{"formula": "neon–zinc neutral-atom pair in isolation", "case": "lowest state found, E(AB) − E(A) − E(B)", "xc": "scalar-relativistic ωB97M-V", "remark": "not checked against measurements", "interaction energy (0.45 Å apart) [eV]": 807.6, "interaction energy (0.5 Å apart) [eV]": 590.9, "interaction energy (0.6 Å apart) [eV]": 337.5, "interaction energy (0.7 Å apart) [eV]": 205.6, "interaction energy (0.8 Å apart) [eV]": 129.0, "interaction energy (0.9 Å apart) [eV]": 79.25}
{"formula": "boron–niobium neutral-atom pair in isolation", "case": "lowest state found, E(AB) − E(A) − E(B)", "xc": "scalar-relativistic ωB97M-V", "remark": "not checked against measurements", "interaction energy (0.125 Å apart) [eV]": 9543.7, "interaction energy (0.15 Å apart) [eV]": 6891.2, "interaction energy (0.2 Å apart) [eV]": 4022.5, "interaction energy (0.25 Å apart) [eV]": 2612.6, "interaction energy (0.3 Å apart) [eV]": 1767.4, "interaction energy (0.35 Å apart) [eV]": 1215.9}
{"formula": "silicon–technetium neutral-atom pair in isolation", "case": "lowest state found, E(AB) − E(A) − E(B)", "xc": "scalar-relativistic PBE0", "remark": "not checked against measurements", "interaction energy (0.5 Å apart) [eV]": 1139.7, "interaction energy (0.6 Å apart) [eV]": 647.3, "interaction energy (0.7 Å apart) [eV]": 396.4, "interaction energy (0.8 Å apart) [eV]": 251.1, "interaction energy (0.9 Å apart) [eV]": 159.7, "interaction energy (1 Å apart) [eV]": 100.0}
{"formula": "iron–silver neutral-atom pair in isolation", "case": "lowest state found, E(AB) − E(A) − E(B)", "xc": "scalar-relativistic CCSD(T)", "remark": "not checked against measurements", "interaction energy (1.3 Å apart) [eV]": 35.29, "interaction energy (1.5 Å apart) [eV]": 14.79, "interaction energy (1.6 Å apart) [eV]": 9.228, "interaction energy (1.8 Å apart) [eV]": 3.232}
{"formula": "argon–arsenic neutral-atom pair in isolation", "case": "lowest state found, E(AB) − E(A) − E(B)", "xc": "scalar-relativistic PBE0", "remark": "not checked against measurements", "interaction energy (1.1 Å apart) [eV]": 73.13, "interaction energy (1.2 Å apart) [eV]": 48.79, "interaction energy (1.3 Å apart) [eV]": 32.55, "interaction energy (1.4 Å apart) [eV]": 21.84, "interaction energy (1.5 Å apart) [eV]": 14.81, "interaction energy (1.6 Å apart) [eV]": 10.20}
{"formula": "fluorine–potassium neutral-atom pair in isolation", "case": "lowest state found, E(AB) − E(A) − E(B)", "xc": "scalar-relativistic ωB97M-V", "remark": "not checked against measurements", "interaction energy (0.125 Å apart) [eV]": 8774.1, "interaction energy (0.15 Å apart) [eV]": 6460.2, "interaction energy (0.2 Å apart) [eV]": 3790.4, "interaction energy (0.25 Å apart) [eV]": 2378.5, "interaction energy (0.3 Å apart) [eV]": 1581.4, "interaction energy (0.35 Å apart) [eV]": 1108.7}
{"formula": "hydrogen–phosphorus neutral-atom pair in isolation", "case": "lowest state found, E(AB) − E(A) − E(B)", "xc": "scalar-relativistic CCSD(T)", "remark": "not checked against measurements", "interaction energy (0.25 Å apart) [eV]": 252.3, "interaction energy (0.3 Å apart) [eV]": 178.4, "interaction energy (0.35 Å apart) [eV]": 132.3, "interaction energy (0.4 Å apart) [eV]": 100.7, "interaction energy (0.45 Å apart) [eV]": 77.58, "interaction energy (0.5 Å apart) [eV]": 59.84}
{"formula": "beryllium–tantalum neutral-atom pair in isolation", "case": "lowest state found, E(AB) − E(A) − E(B)", "xc": "scalar-relativistic LDA", "remark": "not checked against measurements; lacks spin-orbit coupling, which matters here", "interaction energy (2.2 Å apart) [eV]": -1.756}
{"formula": "magnesium–nickel neutral-atom pair in isolation", "case": "lowest state found, E(AB) − E(A) − E(B)", "xc": "scalar-relativistic PBE0", "remark": "not checked against measurements", "interaction energy (0.45 Å apart) [eV]": 902.0, "interaction energy (0.5 Å apart) [eV]": 662.2, "interaction energy (0.6 Å apart) [eV]": 379.9, "interaction energy (0.7 Å apart) [eV]": 231.0, "interaction energy (0.8 Å apart) [eV]": 141.0, "interaction energy (0.9 Å apart) [eV]": 85.12}
{"formula": "technetium–tungsten neutral-atom pair in isolation", "case": "lowest state found, E(AB) − E(A) − E(B)", "xc": "scalar-relativistic LDA", "remark": "not checked against measurements; lacks spin-orbit coupling, which matters here", "interaction energy (1.1 Å apart) [eV]": 123.3, "interaction energy (1.2 Å apart) [eV]": 70.36, "interaction energy (1.3 Å apart) [eV]": 38.01, "interaction energy (1.4 Å apart) [eV]": 18.26, "interaction energy (1.5 Å apart) [eV]": 6.398, "interaction energy (1.6 Å apart) [eV]": -0.518}
{"formula": "bromine–rhenium neutral-atom pair in isolation", "case": "lowest state found, E(AB) − E(A) − E(B)", "xc": "scalar-relativistic PBE0", "remark": "not checked against measurements", "interaction energy (0.35 Å apart) [eV]": 8949.8, "interaction energy (0.4 Å apart) [eV]": 6124.1, "interaction energy (0.45 Å apart) [eV]": 4321.5, "interaction energy (0.5 Å apart) [eV]": 3093.0, "interaction energy (0.6 Å apart) [eV]": 1616.8, "interaction energy (0.7 Å apart) [eV]": 905.7}
{"formula": "an isolated pair of neutral Rb and Hf atoms", "case": "lowest electronic state found, relative to the separate atoms", "xc": "scalar-relativistic Hartree-Fock", "remark": "not checked against measurements", "interaction energy (0.35 Å apart) [eV]": 9066.0, "interaction energy (0.4 Å apart) [eV]": 6198.1, "interaction energy (0.45 Å apart) [eV]": 4374.1, "interaction energy (0.5 Å apart) [eV]": 3140.0, "interaction energy (0.6 Å apart) [eV]": 1642.7, "interaction energy (0.7 Å apart) [eV]": 924.7}
{"formula": "sodium–iridium neutral-atom pair in isolation", "case": "lowest state found, E(AB) − E(A) − E(B)", "xc": "scalar-relativistic ωB97M-V", "remark": "not checked against measurements; lacks spin-orbit coupling, which matters here", "interaction energy (0.9 Å apart) [eV]": 154.2, "interaction energy (1 Å apart) [eV]": 97.16, "interaction energy (1.1 Å apart) [eV]": 60.88, "interaction energy (1.2 Å apart) [eV]": 38.12, "interaction energy (1.3 Å apart) [eV]": 24.00, "interaction energy (1.4 Å apart) [eV]": 15.33}
{"formula": "nitrogen–chlorine neutral-atom pair in isolation", "case": "lowest state found, E(AB) − E(A) − E(B)", "xc": "scalar-relativistic Hartree-Fock", "remark": "not checked against measurements", "interaction energy (0.35 Å apart) [eV]": 825.7, "interaction energy (0.4 Å apart) [eV]": 590.7, "interaction energy (0.45 Å apart) [eV]": 437.8, "interaction energy (0.5 Å apart) [eV]": 335.1, "interaction energy (0.6 Å apart) [eV]": 208.9, "interaction energy (0.7 Å apart) [eV]": 125.3}
{"formula": "isolated neutral Bi–Bi diatomic system", "case": "lowest state found, E(AB) − E(A) − E(B)", "xc": "scalar-relativistic PBE0", "remark": "not checked against measurements; lacks spin-orbit coupling, which matters here", "interaction energy (2 Å apart) [eV]": 4.715, "interaction energy (2.2 Å apart) [eV]": 0.070, "interaction energy (2.4 Å apart) [eV]": -1.812, "interaction energy (2.6 Å apart) [eV]": -2.272}
{"formula": "rhenium–platinum neutral-atom pair in isolation", "case": "lowest state found, E(AB) − E(A) − E(B)", "xc": "scalar-relativistic MP2", "remark": "not checked against measurements; lacks spin-orbit coupling, which matters here", "interaction energy (1.1 Å apart) [eV]": 186.6, "interaction energy (1.2 Å apart) [eV]": 114.3, "interaction energy (1.3 Å apart) [eV]": 69.53, "interaction energy (1.4 Å apart) [eV]": 41.37, "interaction energy (1.5 Å apart) [eV]": 23.76, "interaction energy (1.6 Å apart) [eV]": 12.84}
{"formula": "an isolated pair of neutral Fe and Y atoms", "case": "lowest electronic state found, relative to the separate atoms", "xc": "scalar-relativistic ωB97M-V", "remark": "not checked against measurements", "interaction energy (1.2 Å apart) [eV]": 34.66, "interaction energy (1.3 Å apart) [eV]": 19.96, "interaction energy (1.4 Å apart) [eV]": 11.14, "interaction energy (1.5 Å apart) [eV]": 6.063, "interaction energy (1.6 Å apart) [eV]": 3.354, "interaction energy (1.8 Å apart) [eV]": 0.633}
{"formula": "potassium–cobalt neutral-atom pair in isolation", "case": "lowest state found, E(AB) − E(A) − E(B)", "xc": "scalar-relativistic PBE0", "remark": "not checked against measurements", "interaction energy (0.5 Å apart) [eV]": 980.8, "interaction energy (0.6 Å apart) [eV]": 529.8, "interaction energy (0.7 Å apart) [eV]": 287.4, "interaction energy (0.8 Å apart) [eV]": 164.6, "interaction energy (0.9 Å apart) [eV]": 99.28, "interaction energy (1 Å apart) [eV]": 62.16}
{"formula": "carbon–bismuth neutral-atom pair in isolation", "case": "lowest state found, E(AB) − E(A) − E(B)", "xc": "scalar-relativistic PBE0", "remark": "not checked against measurements; lacks spin-orbit coupling, which matters here", "interaction energy (1.4 Å apart) [eV]": 7.537, "interaction energy (1.5 Å apart) [eV]": 2.896, "interaction energy (1.6 Å apart) [eV]": 0.021, "interaction energy (1.8 Å apart) [eV]": -2.514, "interaction energy (2 Å apart) [eV]": -2.894}
{"formula": "an isolated pair of neutral Se and W atoms", "case": "lowest electronic state found, relative to the separate atoms", "xc": "scalar-relativistic MP2", "remark": "not checked against measurements; lacks spin-orbit coupling, which matters here; less sure, as one determinant describes the pair poorly", "interaction energy (2 Å apart) [eV]": -3.364, "interaction energy (2.2 Å apart) [eV]": -3.691}
{"formula": "nitrogen–rubidium neutral-atom pair in isolation", "case": "lowest state found, E(AB) − E(A) − E(B)", "xc": "scalar-relativistic r2SCAN", "remark": "not checked against measurements", "interaction energy (0.15 Å apart) [eV]": 8686.9, "interaction energy (0.2 Å apart) [eV]": 5034.6, "interaction energy (0.25 Å apart) [eV]": 3258.3, "interaction energy (0.3 Å apart) [eV]": 2185.1, "interaction energy (0.35 Å apart) [eV]": 1496.8, "interaction energy (0.4 Å apart) [eV]": 1054.3}
{"formula": "tellurium–tungsten neutral-atom pair in isolation", "case": "lowest state found, E(AB) − E(A) − E(B)", "xc": "scalar-relativistic PBE0", "remark": "not checked against measurements; lacks spin-orbit coupling, which matters here", "interaction energy (1.1 Å apart) [eV]": 194.8, "interaction energy (1.2 Å apart) [eV]": 128.0, "interaction energy (1.3 Å apart) [eV]": 85.01, "interaction energy (1.4 Å apart) [eV]": 56.90, "interaction energy (1.5 Å apart) [eV]": 37.37, "interaction energy (1.6 Å apart) [eV]": 23.28}
{"formula": "germanium–rhenium neutral-atom pair in isolation", "case": "lowest state found, E(AB) − E(A) − E(B)", "xc": "scalar-relativistic r2SCAN", "remark": "not checked against measurements; lacks spin-orbit coupling, which matters here", "interaction energy (1.6 Å apart) [eV]": 9.327, "interaction energy (1.8 Å apart) [eV]": 0.841, "interaction energy (2 Å apart) [eV]": -2.431, "interaction energy (2.2 Å apart) [eV]": -3.348}
{"formula": "hydrogen–zinc neutral-atom pair in isolation", "case": "lowest state found, E(AB) − E(A) − E(B)", "xc": "scalar-relativistic ωB97M-V", "remark": "not checked against measurements", "interaction energy (0.6 Å apart) [eV]": 36.31, "interaction energy (0.7 Å apart) [eV]": 21.55, "interaction energy (0.8 Å apart) [eV]": 12.77, "interaction energy (0.9 Å apart) [eV]": 7.326, "interaction energy (1 Å apart) [eV]": 3.894, "interaction energy (1.1 Å apart) [eV]": 1.745}